| Formula | Symmetry | Case | experimental value | Theory | Theoretical bandgap energy [eV] |
|---|---|---|---|---|---|
| MgZnO2 | P3m1 | - | Mg0.5Zn0.5O (alloy): band gap 4.5 eV (film, metastable solid solution) | PBEsol+U | 1.82 |
| Hf$_{2}$ZrTiO$_{8}$ | P$\bar{4}$2m, no. 111 | (001) plane strained biaxially by +2.4% | - | GGA-PBEsol | 3.27 |
| SrPbAsBr | Pmm2, no. 25 | constrained to the SrPbAsI lattice | - | PBE+D3(BJ) | 0.23 |
| β-Si$_{3}$N$_{4}$ | - | +3% [11$\bar{2}$0]/[1$\bar{1}$00] shear strain | unstrained Si3N4 (amorphous): band gap 5.0 eV (298 K) | GLLB-SC | 7.17 |
| La4Y2O9 | R3 | - | - | WC | 3.93 |
| HfTaSi4 | Pmma | - | - | r2SCAN meta-GGA | 0.00 |
| ZrO2 | P42/nmc | - | band gap 5.8 eV (tetragonal) | GW (G0W0 from PBE) | 5.55 |
| PtPd$_{2}$NiSi$_{4}$ | P4mm, no. 99 | (001) plane strained biaxially by -2.4% | - | PW91 | 0.00 |
| wurtzite GaN | P6$_{3}$mc, no. 186 | (0001) plane strained biaxially by +1.5% | unstrained GaN (wurtzite, P63mc): band gap 3.4 eV (at Γ) | GW (G0W0 from PBE) | 2.58 |
| SrCa$_{3}$Zn$_{2}$N$_{4}$ | Amm2, no. 38 | - | - | HSE06@PBE | 1.76 |
| GeSn$_{5}$ | I$\bar{4}$m2, no. 119 | at 1 GPa | - | GGA-PBEsol | 0.00 |
| 2H-YCuO2 | P63/mmc | - | YCuO2 (phase not stated): optical gap 3.5 eV | vdW-DF | 2.61 |
| MoSe$_{3}$ | Imma, no. 74 | - | - | revTPSS | 0.00 |
| Zr$_{2}$TiGeO$_{8}$ | Cm, no. 8 | biaxially strained by +3% in the (100) plane, cell otherwise fixed | - | WC | 3.02 |
| YAlO$_{3}$ | R3m, no. 160 | constrained to the ScAlO$_{3}$ lattice | - | HSE06 hybrid DFT | 4.96 |
| Sc2InGaO6 | R3 | +2% biaxial strain in the (11-20) plane, other dimensions held | - | r2SCAN+D3(BJ)-ATM | 4.15 |